DFT results

Mo3B4 (Immm) by r2SCAN meta-GGA => formation energy -0.43 eV per atom
NaCd2AlS4 (I-42m) by vdW-DF3-opt2 => formation energy -1.01 eV per atom
In2BiSe (R-3m) by MS-B86bl => formation energy -0.12 eV per atom
In2Al4P5Bi (P3m1) by PET-OMAD-S (machine-learned potential) => formation energy -0.29 eV per atom
YbRu2P2 (I4/mmm) by r²SCAN+rVV10 (remark: doubtful: it includes the strain energy of another functional's geometry) => formation energy -1.11 eV per atom
TiNbAu (P4/nmm) by GGA-PBEsol => formation energy -0.32 eV per atom
Cs2PdClBr3 (Amm2) by SevenNet-0 (machine-learned potential) => formation energy -1.38 eV per atom
ordered FrBr0.75I0.25 (Cmmm) by GAM (remark: doubtful: it includes the strain energy of another functional's geometry) => formation energy -1.68 eV per atom
Ba3SrAsSe2I (Pm) by MS2 (remark: doubtful: it includes the strain energy of another functional's geometry) => formation energy -1.84 eV per atom
AgSn2Br5 (C2/c) by GGA-PBEsol => formation energy -0.77 eV per atom
Sr2PdPtAs2 (Pc) by SOGGA => formation energy -0.95 eV per atom
Li2ScTlS2Se2 (P1) by HSE06 hybrid DFT => formation energy -1.20 eV per atom
BeZnCd4Se6 (Cm) by MS0 => formation energy -0.66 eV per atom
lanthanum niobate (P2/c) by DFT-LDA (remark: doubtful: it includes the strain energy of another functional's geometry) => formation energy -3.54 eV per atom
In2Al3P4Sb (R3m) by GGA-PBEsol => formation energy -0.29 eV per atom
V2CSn (R-3m) by GGA-PBEsol => formation energy -0.41 eV per atom